According to r²SCAN+rVV10 on r²SCAN geometries, cleavage through a sheet of Mg on Cu sites in the (111) plane of Cu (Fm-3m) (4.52 Mg per nm² or 1 per 4 primitive cells of the plane, neutral cell, cut between atomic planes 2.06 Å apart) (remark: not checked against measurements) has a change in unrelaxed cleavage energy per Mg atom with respect to the pristine crystal of -0.38 eV, an ideal cleavage strength (rigid separation, estimated at the opening where the r2SCAN stress peaks) of 22.0 GPa and a relative change in cohesive strength vs. the pure crystal (estimated at the r2SCAN peak-stress separation) of -8.4 %.